{"compound": "niobium subnitride", "space_group": "P-31m", "system": "C in an interstitial position (C_{i}), C_N plus the kicked-out N atom, p_CH4 = p_H2 = 1 bar, competing compounds not considered", "method": "PBEsol on rescaled r2SCAN geometries", "remark": "not checked against measurements; the lowest interstitial has a host atom off its site, which may take a high barrier to reach; in the undisturbed crystal it would dissolve less, bind to vacancies more strongly and perhaps move faster; beyond the dilute limit, so only a formal value", "log10 of the solubility in C atoms per host atom (100 °C)": -0.3, "log10 of the solubility in C atoms per host atom (400 °C)": 2.3, "log10 of the solubility in C atoms per host atom (800 °C)": 3.7}
{"compound": "niobium(III) nitride", "space_group": "P-6m2", "system": "C in an interstitial position (C_{i}), C_N plus the kicked-out N atom, p_CH4 = p_H2 = 1 bar, competing compounds not considered", "method": "RPBE on rescaled r2SCAN geometries", "remark": "not checked against measurements", "log10 of the solubility in C atoms per host atom (100 °C)": -74.0, "log10 of the solubility in C atoms per host atom (400 °C)": -38.6, "log10 of the solubility in C atoms per host atom (800 °C)": -21.9}
{"compound": "tantalum heminitride", "space_group": "P-31m", "system": "C in an interstitial position (C_{i}), C_N plus the kicked-out N atom, p_CH4 = p_H2 = 1 bar, competing compounds not considered", "method": "r²SCAN", "remark": "not checked against measurements; the lowest interstitial has a host atom off its site, which may take a high barrier to reach; in the undisturbed crystal it would dissolve less, bind to vacancies more strongly and perhaps move faster; beyond the dilute limit, so only a formal value", "log10 of the solubility in C atoms per host atom (400 °C)": 0.6, "log10 of the solubility in C atoms per host atom (800 °C)": 2.6}
{"compound": "titanium disilicide", "space_group": "Cmcm", "system": "C in an interstitial position (C_{i}), CH4 and H2 partial pressures of 1 bar each, compound formation neglected", "method": "r²SCAN", "remark": "not checked against measurements", "log10 of the solubility in C atoms per host atom (100 °C)": -41.1, "log10 of the solubility in C atoms per host atom (400 °C)": -20.7, "log10 of the solubility in C atoms per host atom (800 °C)": -11.0}
{"compound": "Re", "space_group": "P63/mmc", "system": "C trapped at a vacancy, vacancies in equilibrium, under 1 bar each of CH4 and H2, if no compound forms", "method": "r2SCAN+rVV10 on rescaled r2SCAN geometries", "remark": "not checked against measurements", "log10 of the solubility in C atoms per host atom (100 °C)": -45.1, "log10 of the solubility in C atoms per host atom (400 °C)": -22.4, "log10 of the solubility in C atoms per host atom (800 °C)": -11.6}
{"compound": "hafnium(III) nitride", "space_group": "Fm-3m", "system": "C in an interstitial position (C_{i}), C_N plus the kicked-out N atom, p_CH4 = p_H2 = 1 bar, competing compounds not considered", "method": "PBEsol on rescaled r2SCAN geometries", "remark": "not checked against measurements", "log10 of the solubility in C atoms per host atom (100 °C)": -65.4, "log10 of the solubility in C atoms per host atom (400 °C)": -33.7, "log10 of the solubility in C atoms per host atom (800 °C)": -18.7}